Calculated properties

Compound & Symmetry & Case & Functional & Remark & Result \\
\hline
Al$_{3}$Au$_{2}$NiZrSc$_{2}$ & Amm2 & - & PBEsol & without LO-TO splitting & highest optical phonon frequency at Γ 312 cm^-1 \\
CsIF & I4/mmm & (001) surface, 10.5-Å-thick slab & HSE06 & - & workfunction 6.26 eV \\
GaAgAu$_{2}$Sc$_{4}$ & R-3m & - & PET-OMat-S (machine-learned potential) & without LO-TO splitting & highest optical phonon frequency at Γ 204 cm^-1 \\
Hf$_{4}$C$_{3}$ & R-3m & (11-20) surface, 8.2-Å-thick slab & rVV10 & doubtful: it includes the strain energy of another functional's geometry & surface energy γ 3.13 J m-2 \\
TaO & Pm-3m & (110) surface, 15.8-Å-thick slab & HISS & - & workfunction 3.12 eV \\
Sn$_{3}$GeSe$_{4}$ & Pm & Te-on-Se substitution (site 1 of 4), 1 out of 16 & HSE06 & doubtful: it includes the strain energy of another functional's geometry & substitution energy E$_{sub}$ 0.33 eV \\
PbPo & Fm-3m & (110) surface, 13.9 Å film & PET-MAD-S 1.6 (machine-learned potential) & - & surface energy γ 0.20 J m-2 \\
HRhS2 & Pmn21 & - & HSE06+D3 & - & average volume per atom 15.8 Å^3/atom \\